DFT results

GGA-PBE run on GeBi₂S₂Te₂, P_S (6-fold site) in a sheet, on 1 of 8 sublattice sites (remark: doubtful: it includes the strain energy of another functional's geometry) finished: substitution energy = 1.23 eV
SevenNet-0 (machine-learned potential) run on HfTaAlC in P-3m1, O substituting for C (next to 6 Ta), 1 in 8 finished: substitution energy = -0.72 eV
MACE-MPA-0 (machine-learned potential) run on CsCl-type ScAg, Zr_Sc, on 1 of 16 sublattice sites finished: substitution energy = 0.68 eV
GGA-PBE run on Ga₂AlP₃ in P3m1, Sn_Ga (site 1 of 2), on 1 of 8 sublattice sites (remark: doubtful: it includes the strain energy of another functional's geometry) finished: substitution energy = 1.71 eV
optB88-vdW run on NbPt₂Si₃ in Pmc2₁, Hf_Nb, on 1 of 4 sublattice sites (remark: doubtful: it includes the strain energy of another functional's geometry) finished: substitution energy = -0.02 eV
PET-OMat-S (machine-learned potential) run on V₂CoNiSi₂ in P4̄m2, Cr_V, on 1 of 8 sublattice sites finished: substitution energy = 0.95 eV
PET-MAD-S 1.6+D3(BJ) (machine-learned potential) run on YScPt2Bi2 in P-4m2, Sb substituting for Bi (site 2 of 2), 1 in 8 finished: substitution energy = -0.69 eV
LDA run on ordered In₀.₅Ga₀.₅Te in P6̄m2, Fe_Ga, on 1 of 8 sublattice sites (remark: doubtful: it includes the strain energy of another functional's geometry) finished: substitution energy = 1.86 eV